Computed values

Q: What does r2SCAN give for YNiRh₂B (space group P4/mmm)?
A: The minimum nickel–boron bond distance d_min is 1.99 Å, the minimum rhodium–boron bond distance d_min is 2.09 Å and the minimum yttrium–rhodium bond distance d_min is 2.88 Å.

Task: estimate the r2SCAN result for MgTa₅C₆ (space group C2/m).
Answer: plasma energy 5.19 eV, rms band velocity at the Fermi level 7.15 ×10⁵ m/s, ρλ 13.4 ×10⁻¹⁶ Ω m², ħω_p,min 4.81 eV, largest intraband plasma frequency 5.85 eV and resistivity × MFP along the best axis 10.9 ×10⁻¹⁶ Ω m²

Task: estimate the r2SCAN result for SrMg6Ag6 (space group Immm).
Answer: Vzz at the Sr nucleus 1.16 ×10²¹ V/m², quadrupole asymmetry parameter for strontium 0.95, magnitude of e²qQ/h at the Sr site 8.58 MHz and highest zero-field quadrupole resonance frequency of the Sr nuclei 1.32 MHz

Task: estimate the r2SCAN shifted to the HSE06 gap result for LiRhP2O7 (space group P21).
Answer: n(0) 1.79, high-frequency dielectric constant ε∞ 3.21, RI at 589 nm 1.83, static electronic birefringence 0.072, birefringence value (Δn) at λ = 589 nm 0.092 and νd 26

Task: estimate the r2SCAN+rVV10 result for C₉H₃Cl₂NO₂S (space group C2/c).
Answer: calculated minimum direct energy gap 2.85 eV

Q: What does r2SCAN give for Hf₃Ag₂ (space group I4/mmm)?
A: The Ag–Ag nearest-neighbor distance is 2.84 Å, the minimum hafnium–silver bond distance d_min is 2.90 Å and the Hf–Hf nearest-neighbor distance is 3.08 Å.

Task: estimate the r2SCAN+SOC result for C₂₂H₁₂Cl₂ (space group P2₁/c).
Answer: electronic band gap at the r2SCAN+SOC level 0.66 eV

Q: What does r2SCAN give for SrMgAl (space group Pnma)?
A: The number of electrons in occupied 3p states per Al atom is 3.5 and the occupied Al 3p band center relative to the Fermi level is -1.23 eV.